r²SCAN+D3(BJ) gives PtPdTe<sub>3</sub>S (space group P3m1) an elastic constant C33 of 62.12 GPa, an elastic constant C44 of 25.19 GPa and a Poisson's ratio (Hill average) of 0.288.
PBEsol gives Hf<sub>4</sub>GaGeC<sub>2</sub> (space group P-6m2) an elastic constant C33 of 277.6 GPa, an elastic constant C44 of 113.8 GPa, a Poisson's ratio (Hill average) of 0.222, a longitudinal speed of sound in a polycrystal of 5.089 km/s, a transverse speed of sound in a polycrystal of 3.043 km/s and an elastic Debye temperature of 400.2 K.
PBEsol gives MgYZr<sub>2</sub>C (space group P4/mmm) an elastic constant C33 of 206.4 GPa, an elastic constant C44 of 61.04 GPa, a Drude plasma energy (mean over directions) of 3.538 eV, a Drude plasma energy (in the basal plane) of 3.502 eV, a Drude plasma energy (along c) of 3.610 eV and a resistivity times mean free path, ρλ (mean over directions) of 15.60 10⁻¹⁶ Ω m².
PBEsol predicts that LaNi₂Sb₂Sr (space group P-3m1) has an elastic constant C33 of 87.73 GPa, an elastic constant C44 of 36.85 GPa, a Poisson's ratio (Hill average) of 0.327, a longitudinal speed of sound in a polycrystal of 4.044 km/s, a transverse speed of sound in a polycrystal of 2.050 km/s and an elastic Debye temperature of 237.9 K.
PBEsol predicts that Li2GaAlSe4 (space group I-42m) has an elastic constant C33 of 55.81 GPa, an elastic constant C44 of 16.18 GPa, a Poisson's ratio (Hill average) of 0.322, a longitudinal speed of sound in a polycrystal of 4.056 km/s, a transverse speed of sound in a polycrystal of 2.078 km/s and an elastic Debye temperature of 245.0 K.
r²SCAN gives Hf<sub>4</sub>GaPbAs<sub>6</sub> (space group I-42m) an elastic constant C33 of 202.4 GPa, an elastic constant C44 of 21.93 GPa, a Poisson's ratio (Hill average) of 0.324, a longitudinal speed of sound in a polycrystal of 4.085 km/s, a transverse speed of sound in a polycrystal of 2.085 km/s and an elastic Debye temperature of 257.5 K.
PBEsol predicts that ordered Ti<sub>0.5</sub>Zr<sub>0.5</sub>SnBi (space group P4mm) has an elastic constant C33 of 167.0 GPa, an elastic constant C44 of 53.70 GPa, a Poisson's ratio (Hill average) of 0.232, a longitudinal speed of sound in a polycrystal of 4.170 km/s, a transverse speed of sound in a polycrystal of 2.462 km/s and an elastic Debye temperature of 284.0 K.
LDA gives SnIn<sub>2</sub>Se<sub>4</sub> (space group R-3m) an elastic constant C33 of 42.31 GPa, an elastic constant C44 of 11.83 GPa and a Poisson's ratio (Hill average) of 0.315.
PBEsol gives ZrGe<sub>2</sub>O<sub>6</sub> (space group P-31m) an elastic constant C33 of 307.8 GPa, an elastic constant C44 of 143.6 GPa, a Poisson's ratio (Hill average) of 0.277, a longitudinal speed of sound in a polycrystal of 8.073 km/s, a transverse speed of sound in a polycrystal of 4.486 km/s and an elastic Debye temperature of 679.9 K.
PBEsol gives Hf<sub>4</sub>CN<sub>3</sub> (space group P4/mmm) an elastic constant C33 of 609.7 GPa, an elastic constant C44 of 145.3 GPa, a Poisson's ratio (Hill average) of 0.230, a longitudinal speed of sound in a polycrystal of 6.133 km/s, a transverse speed of sound in a polycrystal of 3.631 km/s and an elastic Debye temperature of 528.7 K.
PBEsol predicts that Y<sub>2</sub>ScCu<sub>3</sub> (space group P4/mmm) has an elastic constant C33 of 130.9 GPa, an elastic constant C44 of 41.45 GPa, a Drude plasma energy (mean over directions) of 4.856 eV, a Drude plasma energy (in the basal plane) of 5.082 eV, a Drude plasma energy (along c) of 4.369 eV and a resistivity times mean free path, ρλ (mean over directions) of 11.35 10⁻¹⁶ Ω m².
HSE06 gives Sc<sub>2</sub>AuGa<sub>3</sub> (space group P3m1) an elastic constant C33 of 146.1 GPa, an elastic constant C44 of 70.19 GPa, a Poisson's ratio (Hill average) of 0.236, a longitudinal speed of sound in a polycrystal of 4.876 km/s, a transverse speed of sound in a polycrystal of 2.866 km/s and an elastic Debye temperature of 358.4 K.